According to ωB97X, Tl2TeCl4IBr (I4, tetragonal) (remark: doubtful: it includes the strain energy of another functional's geometry) has an E_mix (ref. Tl2TeCl4I2 and Tl2TeCl4Br2, both I4/m) of 4.273 meV per atom.